According to HSE06 hybrid DFT, an amorphous Al2O3/bixbyite In2O3(001) heterostructure containing a near-interface N_O center with extra H (0.1 Å from interface 1, on the bixbyite In2O3 side) (remark: one site in one model) has a total spin magnetization in charge state 0 of 0.00 μ_B.
At the r²SCAN+rVV10//rev-vdW-DF2 level, alpha-Ta2C (remark: not checked against measurements) shows a ΔHf(298 K), harmonic approximation of -0.726 eV atom⁻¹.
At the ωB97M-V/SMD//B3LYP-D4 with 12 explicit outer waters level, C3H7NO2 dissolved in water (singlet, protonated at amine N; ligand, in any protonation state: β-alaninate) shows a mean sum of IAO partial charges on the outer water molecules of -0.20 e.
According to harmonic transition-state theory on optB88-vdW//rev-vdW-DF2, the reaction MoO(OH)Br2* → MoOBr2* + OH* on Si-terminated Mo3Si(110) (remark: the same calculation in rev-vdW-DF2 missed its lab check on barriers) has a lg(k_fwd/s⁻¹) at 200 °C of 9.8, a lg(k_fwd/s⁻¹) at 300 °C of 10.4, a lg(k_fwd/s⁻¹) at 400 °C of 10.8 and a log10 of the reverse rate constant in s⁻¹ at 300 °C, per site at unit coverages of 8.7.